Computed values

r²SCAN+rVV10 gives monoclinic Hf$_3$P$_2$S$_3$ (C2/m, no. 12) a formation energy of -1.5 eV per atom.